[PBEsol ΔSCF on r2SCAN+rVV10 geometries] hydroxylated wurtzite ZnO(0001) with a bridging OH density of 5.6 × 10¹⁴ cm⁻², O atom (in C3H10NOSn; bonded to H and Sn, and to Zn of the surface) of the adsorbed product of the step O-SnMe(NMe2)2* + H2O → O-SnMe(NMe2)(OH)* + HNMe2 (earlier: SnMe(NMe2)3 binds at O-H and loses NMe2 as HNMe2), adsorbate coverage of 0.92 per nm² (remark: its lab check passed, but had no case like this; the slab has an unscreened polarization field; the slab's own field lowers the top's lines by roughly 0.2 eV against the substrate's; the product may have lower forms): E_B(O 1s) (adsorbate-free surface E_vac = 0, calibrated to one experimental line) = 534.67 eV, oxygen 1s core-electron binding energy shift (ΔCEBE) from the same level in the substrate = 1.14 eV
[r2SCAN ΔSCF on r2SCAN+rVV10 geometries] hydroxylated monoclinic ZrO2 (-111) facet with 4.5 μ-OH groups per nm², surface O atom (bonded to 3 Zr, and to Hf of the adsorbate; 1.0 Å below the adsorbate-free surface's top heavy atom; one of 2 alike) beside the adsorbed product of the step O-H* + O-Hf(NEtMe)3* → (O)2Hf(NEtMe)2* + HNEtMe (earlier: Hf(NEtMe)4 binds at O-H and loses NEtMe as HNEtMe), adsorbate coverage of 0.75 per nm² (remark: its lab check passed, but had no case like this; the product may have lower forms): E_B(O 1s) (adsorbate-free surface E_vac = 0, calibrated to one experimental line) = 534.26 eV, oxygen 1s core-electron binding energy shift (ΔCEBE) from the same level in the substrate = -0.40 eV, initial-state contribution to the O 1s core-level shift relative to the substrate peak = -0.28 eV, final-state component of the O 1s CLS (referenced to the substrate line) = -0.12 eV